Compound; System; Method; Remark; Result
nickel thermal ALD on Ni(111), precursor NiCl2, second reactant NH3, third reactant H2; doses: 10 Pa for 2 s then 100 Pa for 10 s then 100 Pa for 10 s, with 5 s purges; a mean-field microkinetic model on rev-vdW-DF2 (worse than guessing on published processes); "this model missed its lab check; depends on steps whose barriers are unknown; growth may be false or begin too cold, as the functionals may put it too far downhill; unlimited, CVD-like growth from an endless supply of gas"; net Ni growth per cycle (400 °C) 6.2 atoms/nm²
three-step thermal ALD of NiSi on Ni/Si-terminated NiSi(111) (Ni(EtCp)2 pulse, then Si2Cl6, then H2); doses: 10 Pa for 2 s then 100 Pa for 10 s then 100 Pa for 10 s, with 5 s purges; a mean-field microkinetic model on RPBE//rev-vdW-DF2 (worse than guessing on published processes); "this model missed its lab check; growth from the precursor alone may be false; the model has no sink for the precursor's carbon, so any that stays limits growth; no growth of NiSi; that may be false, as this functional puts deposition too far uphill"; "net Ni growth per cycle (400 °C) 0.00 atoms/nm²; net Si growth per cycle (400 °C) 0.00 atoms/nm²"